Simulation summary

PBEsol gives ordered Ge0.25Si0.75O2 in No. 143 a lattice parameter a of 5.067 Å, a unit-cell edge length c of 8.755 Å, a ρ of 2.430 g/cm³ and an average nearest-neighbor distance of 1.626 Å.